| formula | case | theory | remark | E_ads of the molecule (negative = bound) [eV] |
|---|---|---|---|---|
| amorphous SiO2 with 4.1 OH per nm² | tetrakis(dimethylamido)hafnium adsorbed on a full inhibitor layer of 2,2,6,6-tetramethyl-3,5-heptanedione (enol) (bound by Hthd + OH* → C11H19O2* + H2O; 1.4 per nm²), less one molecule per cell,, 1.45 nm² cell | r²SCAN+rVV10 | not checked against measurements; one patch of a glass that a learned potential made; the slab has a lower form | -1.19 |
| clean (0001) facet of Ru | HfCl4 adsorbed on a full inhibitor layer of benzenethiol (bound by PhSH → C6H5* + S* + ½ H2; 1.9 per nm²), less one molecule per cell,, 1.57 nm² supercell | rev-vdW-DF2//r²SCAN+rVV10 | not checked against measurements | -2.36 |